Computed values

RPBE-D3//r2SCAN+rVV10 run on NH2 adsorbed on Si(111)-(1×1)-F with monolayer F termination of the top Si atoms, coverage 0.87 per nm², intact (remark: not checked against measurements; an idealized termination) finished: adsorption energy (negative if bound) = -1.60 eV
r2SCAN with semicore states run on amorphous Ga2O3, O atom (bonded to 3 Ga at 1.87 to 1.93 Å) (the highest in coupling of 3 such), defect-free, quenched sample 8 (remark: such values missed their lab check; a learned potential made the glass) finished: quadrupole coupling C_Q of ¹⁷O = 5.88 MHz